[r2SCAN] tetragonal Al₂GaAuYb (No. 107): volume per atom = 19.3 Å³ per atom